According to PBEsol, La4N3HF2 (space group Pm) (remark: doubtful: the cell and its end members may not have kept one structure) has a mixing enthalpy with respect to P2/m La4N3F3 and P2/m La4N3H3 of -0.368 meV per atom.